Calculations on an N vacancy with added H near the interface of Al2O3 on GaN(0001) (1.5 Å into the GaN from interface 1, the Ga face, (0001), of GaN against Al2O3) with HSE (remark: one site in one model; the passivant doesn't stay bonded at the defect; includes a wider rearrangement of the stack; its depth differs with its charge; this method missed its lab check) yield a transition level above valence band of GaN (+4/+2) of 1.48 eV and a transition level above valence band of GaN (+2/0) of 2.60 eV.
Calculations on O interstitial near SiO2 on both polar faces of GaN (GaN side of interface 1 ((0001) Ga face, adjoining SiO2), distance 0.1 Å, bonded neighbors 2 Si for charge 0 and 2 Ga for charge -2) with HSE (remark: one site in one model; this method missed its lab check) yield a transition level above valence band of GaN (-1/-2) of 2.17 eV, a transition level below conduction band of GaN (-1/-2) of 1.04 eV, a transition level above valence band of amorphous SiO2 (-1/-2) of 3.22 eV and a transition level below conduction band of amorphous SiO2 (-1/-2) of 4.25 eV.